With PBEsol, we obtain for InSc2AlO6 in R3 (+1% biaxial strain in the (0001) plane) an electron effective mass of 0.45 m_e.

Calculations on SnCaS₂ in R-3m, rhombohedral with PBE yield an electron effective mass of 0.27 m_e.

Calculations on Hf₄S₇Se in P3m1, trigonal with r²SCAN+D3(BJ) yield an electron effective mass of 0.64 m_e.

With LAK, we obtain for scandium aluminate (ScAlO₃) in Cm, monoclinic (-1.6% [100] uniaxial strain) (remark: doubtful) an electron effective mass of 1.68 m_e.

With PBE, we obtain for SnZrPb₂Se₆ in Cm, monoclinic (remark: doubtful: it relaxed to a cell whose proportions differ from the given one's by over 8%) an electron effective mass of 0.58 m_e.

With LDA+SOC, we obtain for HgMgI₄ in P-4m2, tetragonal an electron effective mass of 0.27 m_e.

With PBE, we obtain for ScLaSi₂O₇ in C2, monoclinic (under biaxial strain of -2% in the (001) plane) an electron effective mass of 2.36 m_e.

Calculations on Sn₂Si₃C₅ in Cm, monoclinic with PW91 yield an electron effective mass of 0.30 m_e.

Calculations on SnHfSr₂O₆ in I4/m, tetragonal (ε = -3% along [110], all other strain components zero) with PBE yield an electron effective mass of 0.39 m_e.

Calculations on MgZnO2 in Pmn21 (+2% biaxial strain in the (001) plane) with PBE yield an electron effective mass of 0.26 m_e.

Calculations on MoWO₆ in Pmn2₁, orthorhombic (under biaxial strain of +2% in the (010) plane) with r²SCAN+rVV10 yield an electron effective mass of 1.09 m_e.

With PBE, we obtain for cadmium indium sulfide (CdIn₂S₄) in Fd-3m, cubic an electron effective mass of 0.11 m_e. In the lab, it shows an electron mass of 0.17 m_e (Faraday effect).

With PBE, we obtain for NbPb₂ScO₆ in Pmm2, orthorhombic (under biaxial strain of -1.5% in the (010) plane) (remark: doubtful) an electron effective mass of 1.00 m_e.

Calculations on BiKTe₂ in R-3m, rhombohedral (+1.6% biaxial strain parallel to (0001), zero out-of-plane strain) with WC yield an electron effective mass of 0.14 m_e.

Calculations on wurtzite gallium(III) phosphide (under biaxial strain of -0.75% in the (0001) plane) with r2SCAN yield an electron effective mass of 0.31 m_e. When GaP (F-43m) is measured, the electron mass is 0.25 m_e (n-type, cyclotron mass, B along [100], pulsed-field cyclotron resonance).

With LDA, we obtain for manganese iodide (MnI₂) in C2/m, monoclinic (remark: doubtful) an electron effective mass of 1.11 m_e.

With LDA, we obtain for Pb₅SSeTe₃ in I4mm, tetragonal an electron effective mass of 0.14 m_e.

With PBE, we obtain for In2GaAl3N6 in P31m (+2.4% uniaxial strain along [0001]) an electron effective mass of 0.16 m_e.

Calculations on Al₂In₂HgCdO₈ in Pm, monoclinic (under biaxial strain of -0.8% in the (001) plane) with PBE yield an electron effective mass of 0.19 m_e.

Calculations on a freestanding sheet of W₂SSe₃ (uniaxial strain εyy = +2%, y in-plane and ⊥ shortest lattice vector) with PBE yield an electron effective mass of 0.34 m_e.

With LDA, we obtain for AlGa₂In₃P₆ in Cm, monoclinic an electron effective mass of 0.12 m_e.

Calculations on GaIn₂P₃ in P3m1, trigonal (+1.5% [0001] uniaxial strain) with LDA yield an electron effective mass of 0.06 m_e.

Calculations on Ti2N2O in Cmc21 with PBE yield an electron effective mass of 0.95 m_e.

Calculations on AlIn3P4 in P-43m with optB88-vdW yield an electron effective mass of 0.10 m_e.